First-principles data

| crystal | space group | functional | remark | excess enthalpy over a mechanical mixture of C2/m PtS<sub>2</sub>O<sub>8</sub> and C2/m PtSe<sub>2</sub>O<sub>8</sub> [meV/atom] |
|---|---|---|---|---|
| O<sub>8</sub>PtSSe | Cm, #8 | optB88-vdW | doubtful: it includes the strain energy of another functional's geometry | 2.606 |